Simulation summary

We ran ωB97X-D3(BJ) on the gas-phase ligand exchange GeH4 + SiH2I2 → GeH3I + SiH3I and found that its d(Ge–I) of the new bond in the first product is 2.49 Å, its Ge–I Mayer bond order in the first product (new bond) is 1.04, its first product's Hirshfeld charge on germanium is 0.27 e, its Si-H bond length in the second product (bond formed by the reaction) is 1.48 Å, its Si–H Mayer bond order in the second product (new bond) is 0.95 and its Hirshfeld charge on Si in the second product is 0.28 e.